{"compound": "methylated amorphous SiO2 (a model of SiOCH), with 2.8 Si-CH3 and 1.4 OH per nm², carrying the product of O-H* + Ru(tmm)(CO)3 → O-Ru(CO)3(tmm·H)*", "system": "H2 adsorbed, A = 1.45 nm² per cell", "method": "transition-state theory on rev-vdW-DF2//r2SCAN+rVV10", "remark": "not checked against measurements; one patch of a glass that a learned potential made; the precursor's own reaction is doubtful; the slab may have a lower form", "log10 of the rate constant of molecular desorption in s⁻¹ (150 °C)": 12.9, "log10 of the rate constant of molecular desorption in s⁻¹ (250 °C)": 12.9, "log10 of the rate constant of molecular desorption in s⁻¹ (350 °C)": 12.8, "log10 of the rate constant of molecular desorption in s⁻¹ (450 °C)": 12.7}
{"compound": "w-AlN", "system": "substitutional carbon impurity at the nitrogen site, charge 0, spin 1/2, about Cs symmetry, nucleus: Al with 4 N at 1.89 to 1.92 Å, 4.79 Å from the atom with the most spin", "method": "HSE06", "remark": "the isotropic part lacks core polarization", "principal ²⁷Al hyperfine value (smallest in size) [MHz]": 3.88, "principal ²⁷Al hyperfine value (middle in size) [MHz]": 4.05, "principal ²⁷Al hyperfine value (largest in size) [MHz]": 8.30}
{"compound": "isolated Ag_ad on Cu(100) (biaxial tension, ε = 1.5%)", "method": "RPBE", "remark": "the same calculation in r2SCAN+rVV10 missed its lab check on metal adatoms", "adsorption energy from the free atom (negative if bound) [eV]": -1.919}
{"compound": "hydrogen-passivated Si₀.₅Ge₀.₅(100)-(2×1) surface with a single H on every dimer atom", "system": "reaction SiH4 → SiH3* + H* (opening one of the surface's Si-Ge bonds), A = 1.22 nm² per cell", "method": "r2SCAN+rVV10", "remark": "this method missed its lab check on barriers; one random arrangement of the alloy", "activation barrier (from the adsorbed state) [eV]": 2.10, "transition-state energy (relative to the separated reactants) [eV]": 1.90}
{"compound": "Ta", "space_group": "Im-3m", "system": "under a constant hydrostatic pressure of 8 GPa, in tension along [111], other stresses relaxed, stress and strain counted from the hydrostatic state", "method": "r2SCAN", "remark": "not checked against measurements; in r2SCAN an instability sets in before the peak", "ideal tensile strength (first peak of the true stress) [GPa]": 34.9, "engineering tensile strain at the peak stress [%]": 37.5}
{"compound": "amorphous multicomponent oxide with In, Ga and Zn cations in a mole ratio of 3:1:1", "system": "O atom (neighbours In at 2.12 Å (which has 6 O), In at 2.19 Å (5 O), In at 2.20 Å (6 O), In at 2.25 Å (6 O)), defect-free, melt-quenched sample 3", "method": "LAK ΔSCF on r2SCAN geometries", "remark": "not checked against measurements; a learned potential made the glass", "core-level O 1s binding-energy shift (relative to its element's mean in the defect-free film) [eV]": -0.02}
{"compound": "fluorine incorporated in place of oxygen in an amorphous In-Ga-O network (In-to-Ga ratio of 1 to 1)", "method": "HISS", "remark": "a learned potential made the glass; not checked against measurements; the sites that gave a value needn't be typical", "standard deviation over sites of the reaction energy of filling the O vacancy (from ½F2, charge 0 when empty and +1 when filled, Fermi level at the conduction band minimum) [eV]": 0.52, "standard deviation over sites of the reaction energy of filling the O vacancy (from ½F2, charge +2 when empty and +1 when filled, Fermi level at the conduction band minimum) [eV]": 0.69}
{"compound": "one Ag atom on free-standing nanoporous graphene with a F-terminated one-ring pore (6 C atoms removed, 6 rim atoms each bonded to one F)", "system": "adsorption geometry, 72-atom sheet under periodic boundary conditions", "method": "r2SCAN+rVV10", "work function (on the atom's side) [eV]": 4.30}
{"compound": "Si(001)-(2×1) with SB steps having rebonded edges and Cl passivation away from the reaction site", "system": "reaction CH3* + H* → CH4(g) (recombinative desorption) at two neighbouring rebonded atoms at a step's foot (Si-CH3 and Si-H), A = 4.73 nm² per surface cell", "method": "transition-state theory on HSE06-D3(BJ)//r2SCAN+rVV10", "remark": "r2SCAN+rVV10 missed its lab check on barriers; a state with two lone dangling bonds may have a lower, spin-polarized form", "log10 of the rate constant of crossing the barrier in s⁻¹ (400 °C)": -8.5, "log10 of the rate constant of crossing the barrier in s⁻¹ (600 °C)": -3.5, "log10 of the rate constant of crossing the barrier in s⁻¹ (800 °C)": -0.3, "log10 of the rate constant of crossing the barrier in s⁻¹ (1000 °C)": 1.8}
{"compound": "reaction NbCp2* → Nb(cyclo[CCHCHCHCH])(Cp)* + H* on Si-terminated NbSi2(10-12)", "method": "RPBE//rev-vdW-DF2", "remark": "this method puts whole depositions too far uphill", "reaction energy (each species adsorbed separately) [eV]": -0.87}
{"compound": "rupture of the Zr–N linkage of Zr(OH)₃-NH₂, a molecular model of the oxidised zirconium nitride surface, by the F⁻ anion in aqueous medium", "system": "3 added explicit waters, c(etchant) = 1 mol/L, via initial addition of the new group to the metal", "method": "r2SCAN-D4/SMD//B3LYP-D4", "remark": "this method missed its lab check; includes the metal's uptake of water; the metal may hold too few waters", "Gibbs energy of the reactant complex relative to the separated reactants (25 °C) [kJ/mol]": -81.1, "Gibbs energy of the first transition state relative to the separated reactants (Zr-F forms, 25 °C) [kJ/mol]": -46.6, "Gibbs energy of the intermediate relative to the separated reactants (with the bond whole and a new group other than water on the metal, 25 °C) [kJ/mol]": -107.5, "Gibbs energy of the second transition state relative to the separated reactants (Zr-N breaks, 25 °C) [kJ/mol]": -73.5, "Gibbs energy of the product complex relative to the separated reactants (25 °C) [kJ/mol]": -99.5}
{"compound": "an O vacancy near the interface of amorphous Al2O3 on amorphous InGaZnO4", "system": "2.0 Å into the amorphous Al2O3 from interface 2, at a site bonded to 2 Al", "method": "TASK", "remark": "one site in one model; not converged with the cell's size; a lower structure may be missing; the same calculation in HSE06 missed its lab check", "effective correlation energy U (charge +1) [eV]": -1.93}
{"compound": "NiO(acac)* dissociation to Ni(acac)* + O* on the (111) surface of nickel", "system": "acac: acetylacetonate", "method": "r2SCAN+rVV10//rev-vdW-DF2", "remark": "the same calculation in rev-vdW-DF2 missed its lab check", "activation barrier from the adsorbed reactant [eV]": 0.37}
{"compound": "scandium-doped HfO₂ in the polar Pca2_1 phase, Sc on 12.5% of cation sites with compensating V_O on 3.12% of O sites", "system": "biaxially strained (-2%) (001) film, one Hf₂₈Sc₄O₆₂ special quasi-random supercell, monodomain state, direction 1 the long axis and direction 3 the polar axis, with P measured from fluorite", "method": "r2SCAN", "remark": "not checked against measurements", "piezoelectric constant e33 [C/m²]": -0.45, "piezoelectric constant e31 [C/m²]": -0.30, "piezoelectric constant e32 [C/m²]": -1.08, "piezoelectric constant e15 [C/m²]": 0.12, "piezoelectric constant e24 [C/m²]": 0.66}
{"compound": "aqueous-phase Si–O bond scission in the SiO₂ cluster model SiF₃-OSi(OH)₃ by HF in the presence of H₃PO₄", "system": "3 additional explicit water molecules, 1 M preassociated etchant, associative pathway", "method": "r2SCAN-D4/SMD//B3LYP-D4", "remark": "this method missed its lab check; in ωB97M-V/SMD it lies below a neighboring minimum, so is no barrier from that side", "Gibbs energy of the third transition state relative to the separated reactants (H transfer, 25 °C) [kJ/mol]": 0.5, "Gibbs energy of the fourth transition state relative to the separated reactants (H transfer, 25 °C) [kJ/mol]": 16.9}
{"compound": "amorphous multicomponent oxide with In, Ga and Zn cations in a mole ratio of 4:1:1", "system": "O atom (neighbours Zn at 1.94 Å (which has 5 O), In at 2.04 Å (6 O), In at 2.05 Å (5 O); 3.16 Å from the defect) at an O vacancy (charge 0; the missing O was bonded to 3 In and 1 Zn; nearest metals In at 1.9 Å, In at 2.0 Å, In at 2.4 Å, Zn at 2.7 Å and Ga at 3.6 Å)", "method": "LAK on r2SCAN geometries", "remark": "such values missed their lab check; a learned potential made the glass; it may ionize in a larger cell", "quadrupole coupling C_Q of ¹⁷O [MHz]": 4.39, "field-gradient asymmetry η": 0.11}
{"compound": "amorphous InGaZnO4", "system": "O atom (bonded to 2 Ga and 1 Zn at 1.83 to 1.94 Å), defect-free, quenched sample 4", "method": "HSE06 on r2SCAN geometries", "remark": "such values missed their lab check; a learned potential made the glass", "quadrupole coupling C_Q of ¹⁷O [MHz]": 6.27}
{"compound": "aqueous conversion of [Fe(NH3)5(H2O)]²⁺ (octahedral, quintet) to [Fe(NH3)5(H2O)]²⁺ (octahedral, singlet)", "method": "PBE0-D3(BJ)/SMD//B3LYP-D4 with no outer waters", "remark": "not checked against measurements", "standard Gibbs energy change at 25 °C [kJ/mol]": 95.1}
{"compound": "Al₂Au", "space_group": "No. 225", "system": "C trapped at a vacancy of Al, C next to 4 Al and 1 Au, host Au displaced off the lattice sites, including the vacancy's formation, C taken from diamond, removed Al referred to the pure element", "method": "PBEsol on rescaled r2SCAN geometries", "remark": "not checked against measurements", "solution energy (without zero-point energy) [eV]": 3.79}
{"compound": "180° DW on (101̄0) in wurtzite-type BeO", "system": "zigzag IDB*, +2% biaxial strain in the c-plane", "method": "LDA on r2SCAN+rVV10 geometries", "remark": "not checked against measurements", "wall energy [mJ/m²]": 226.9, "barrier for the whole wall to move one step [mJ/m²]": 467.9}
{"compound": "hydrogenated amorphous silicon, with 10% H (modelled as H12Si108)", "system": "one CO2 molecule, at one cell's bottleneck, in a ring of 16 Si atoms, centred 1.52 Å from the nearest atom of the undisturbed glass, closest contact C to H 1.97 Å", "method": "rev-vdW-DF2 on r2SCAN+rVV10 geometries", "remark": "not checked against measurements; a learned potential made the glass; for the intact gas, which may also react with the glass", "barrier to permeation (highest point of the easiest path through the glass, relative to the free gas) [eV]": 1.45, "barrier to diffusion (highest point of the easiest path through the glass, relative to the lowest site) [eV]": 1.27}
{"compound": "gas-phase reaction MoCp(allyl)(CO)2 → Mo(allyl)(CO)2 + Cp", "method": "a collision-limit estimate on CCSD(T)//PBE0-D3(BJ)", "remark": "not checked against measurements; a ground state's spin is unsure", "log10 of an upper bound on the high-pressure rate constant in s⁻¹ (200 °C)": -33.4, "log10 of an upper bound on the high-pressure rate constant in s⁻¹ (300 °C)": -23.9, "log10 of an upper bound on the high-pressure rate constant in s⁻¹ (400 °C)": -17.1}
{"compound": "Re adatom on free-standing h-BN monolayer containing a four-atom nanopore (one N and its three nearest neighbours) with O in place of its 6 rim atoms", "system": "at the relaxed adatom position", "method": "r2SCAN+rVV10", "Bader charge of Re [e]": 0.06, "Hirshfeld moment of Re [μB]": 4.95, "net spin moment [μB]": 5, "shortest Re-O distance [Å]": 3.45, "shortest Re-B distance [Å]": 3.73}
{"compound": "two-atom system of uncharged Co and In in free space", "system": "lowest-energy state found, with respect to the isolated atoms", "method": "scalar-relativistic r2SCAN", "remark": "not checked against measurements; r2SCAN's free Co atom has a configuration that isn't the lowest in CCSD(T)", "interaction energy (1.6 Å apart) [eV]": 9.557, "interaction energy (1.8 Å apart) [eV]": 2.809, "interaction energy (2 Å apart) [eV]": -0.111, "interaction energy (2.2 Å apart) [eV]": -1.491}
{"compound": "the gas-phase protolysis MoCp(CO)2(NO) + CH3OH → Mo(CH3O)(CO)2(NO) + CpH", "method": "PBE0-D3(BJ)//ωB97X-D3(BJ)", "remark": "the same calculation in ωB97M-V missed its lab check on transition metals' reaction enthalpies", "reaction enthalpy at 298 K [kJ/mol]": 136.1}
{"compound": "gaseous TaF(NH2)", "system": "name: amidofluorotantalum", "method": "ωB97M-V without VV10//ωB97X-D3(BJ)", "remark": "not checked against measurements; a ground state's spin is unsure", "mean static electronic polarizability [Å³]": 10.5}
{"compound": "Ga dangling bond with two As and one O back-bond near the Al₂O₃/Ga-terminated GaAs(001) interface", "system": "0.8 Å into the GaAs from interface 1, the upper cation-terminated (001) face of GaAs against Al2O3, total charge 0, reaction: Ga-H + HF → Ga-F + H2", "method": "HISS", "remark": "one path at one site in one model; the start was held apart, and is no minimum; the products have a lower arrangement; not checked against measurements", "reaction energy (final less initial state) [eV]": -1.19}
{"compound": "Ru₂Si", "space_group": "No. 62", "system": "(010) surface orientation, [100] transport direction, no grain boundaries, purely diffuse surface scattering", "method": "r2SCAN + a Boltzmann size-effect model", "remark": "not checked against measurements; its bulk resistivity comes from a calculation that missed its lab check", "square-wire resistivity at 295 K (5 nm wide) [μΩ cm]": 93.0, "square-wire resistivity at 295 K (10 nm wide) [μΩ cm]": 74.4, "square-wire resistivity at 295 K (20 nm wide) [μΩ cm]": 65.4}
{"compound": "MoO₂Cl₂ adsorbed on the clean Ru(0001) surface", "system": "associative (non-dissociative) adsorption at 0.99 nm⁻²", "method": "rev-vdW-DF2", "remark": "the same calculation in r2SCAN+rVV10 missed its lab check; partly dissociated, with a bond stretched by over 18%; at best metastable, as a reacted form is lower in r2SCAN+rVV10", "adsorption energy (negative if bound) [eV]": -3.21}
{"compound": "wurtzite GaN", "space_group": "No. 186", "system": "substitutional magnesium impurity at the gallium site, charge 0, spin 1/2, about C1 symmetry, nucleus: Ga with 4 N at 1.91 to 1.96 Å, 1.91 Å from the atom with the most spin, mean of 2 alike, the higher in isotropic coupling's size of 2 such", "method": "PBEsol on HSE06 geometries", "remark": "may not be the lowest state of this charge; the cell is far too small for this state; not a gapped ground state in this method", "quadrupole coupling eQVzz/h of ⁶⁹Ga [MHz]": -10.8, "net spin on the atom (in its Voronoi cell) [electrons]": 0.001}
{"compound": "gas-phase dissociative ionization e⁻ + AlMe3(PH3) → AlMe2(PH3) + CH3⁺ + 2 e⁻", "method": "B2GP-PLYP-D3(BJ)//ωB97X-D3(BJ)", "remark": "not checked against measurements", "thermochemical threshold energy at 0 K [eV]": 13.26}
{"compound": "glassy Ga₂O₃", "system": "O atom (bonded to 3 Ga; 3.73 Å from the defect) at an O vacancy holding two H (charge +2; as one H on metal and a hydroxyl; the missing O was bonded to 3 Ga; nearest metals Ga at 1.8 Å, Ga at 1.8 Å, Ga at 2.6 Å, Ga at 3.1 Å and Ga at 3.5 Å)", "method": "HSE06 on r2SCAN geometries", "remark": "such values missed their lab check; a learned potential made the glass", "quadrupole coupling C_Q of ¹⁷O [MHz]": -4.91}